When an F atom (in C4F6; bonded to C, and to Ti of the surface; F-C 1.32 Å, F-surface Ti 2.55 Å) of reacted hexafluorobutadiene (rearranged) on bare, unpassivated (101) surface of the anatase polymorph of TiO₂ (coverage 0.86 per nm²) is calculated with PBEsol ΔSCF on r2SCAN+rVV10 geometries (remark: its lab check passed, but had no case like this; other products may be lower), the core-level F 1s binding energy (from the vacuum level of the adsorbate-free surface, calibrated to one measured line) is 694.23 eV.

We ran PBEsol ΔSCF on r2SCAN+rVV10 geometries on an F atom (bonded to Hf of the surface) of intact adsorbed ClF3 on amorphous HfO2 with 6.7 F per nm² (coverage 0.84 per nm²) (remark: its lab check passed, but had no case like this; one small patch, and a learned potential made the glass; the surface is metastable, as it has a lower form; partly dissociated, with a bond stretched by over 18%; at best metastable, as a reacted form is lower) and found that its core-level F 1s binding energy (from the vacuum level of the adsorbate-free surface, calibrated to one measured line) is 689.70 eV.

We ran PBEsol ΔSCF on r2SCAN+rVV10 geometries on an F atom (bonded to 2 Al of the surface) of reacted CF2 (split into C (on Al and N) and 2 × F (on Al)) on AlN(0001) surface with three F atoms per four surface Al atoms (coverage 1.00 per nm²) (remark: its lab check passed, but had no case like this; the slab has an unscreened polarization field; the slab's own field lowers the top's lines by roughly 0.55 eV against the substrate's; other products may be lower) and found that its core-level F 1s binding energy (from the vacuum level of the adsorbate-free surface, calibrated to one measured line) is 693.76 eV.

When an F atom (bonded to C) of intact adsorbed CH2F2 on Al₂O₃(0001) (α phase, clean surface) (coverage 0.73 per nm²) is calculated with HSE06 ΔSCF on r2SCAN+rVV10 geometries (remark: its lab check passed, but had no case like this), the core-level F 1s binding energy (from the vacuum level of the adsorbate-free surface, calibrated to one measured line) is 693.94 eV.

When an F atom (in F5Mo; bonded to Mo, and to Zn of the surface; F-Mo 1.98 Å, F-surface Zn 2.13 Å) of reacted MoF6 (split into F5MoO (with O from the slab, on Zn) and F (on Zn)) on fluorinated wurtzite-phase ZnO(101̄0) carrying 11.9 F/nm² (coverage 0.75 per nm²) is calculated with HSE06 ΔSCF on r2SCAN+rVV10 geometries (remark: its lab check passed, but had no case like this; the surface is metastable, as it has a lower form; other products may be lower), the core-level F 1s binding energy (from the vacuum level of the adsorbate-free surface, calibrated to one measured line) is 692.05 eV.

We ran RPBE ΔSCF on r2SCAN+rVV10 geometries on an F atom (bonded to 2 Al of the surface) of reacted NF3 (split into N (on Al) and 3 × F (on Al)) on pristine aluminum (111) substrate (coverage 0.91 per nm²) (remark: its lab check passed, but had no case like this; other products may be lower) and found that its core-level F 1s binding energy (from the Fermi level, calibrated to one measured line) is 685.88 eV.

We ran PBEsol ΔSCF on r2SCAN+rVV10 geometries on a surface F atom (bonded to Si of the adsorbate; 0.2 Å above the adsorbate-free surface's top heavy atom) beside reacted Si(OEt)4 (split into C6H15FO3Si (with F from the slab, with no bond to the surface) and C2H5O (on Si)) on F-covered Si(100)-p(2×1) with all dimers doubly occupied (one F per dimer Si) (coverage 0.85 per nm²) (remark: its lab check passed, but had no case like this; other products may be lower) and found that its core-level F 1s binding energy (from the vacuum level of the adsorbate-free surface, calibrated to one measured line) is 691.55 eV.

We ran r2SCAN ΔSCF on r2SCAN+rVV10 geometries on an F atom (in a molecule with no bond to the surface; bonded to C; one of 3 alike) of intact adsorbed CF3COOH on (101) face of alpha-cristobalite SiO₂ with 2.4 O-bound trimethylsilyl groups and 2.4 OH groups per square nanometre (coverage 0.61 per nm²) (remark: its lab check passed, but had no case like this; one of several forms of this termination; at best metastable, as a reacted form is lower) and found that its core-level F 1s binding energy (from the vacuum level of the adsorbate-free surface, calibrated to one measured line) is 693.45 eV.